Q: What does rVV10 give for Si2Te3 (R-3m) (in the Ge2Te3 lattice)?
A: The lowest Γ-point phonon frequency excluding acoustic modes (imaginary reported as negative) is 44.34 cm-1.

Q: What does PBEsol give for SrLaBiS (R3m)?
A: The lowest Γ-point phonon frequency excluding acoustic modes (imaginary reported as negative) is 88.32 cm-1.